At the r²SCAN level, tetragonal CsN3 (I4/mcm) shows a computed band-gap energy of 4.65 eV.
According to r²SCAN, Tl2MgO4 (No. 227) has a computed band-gap energy of 0.85 eV.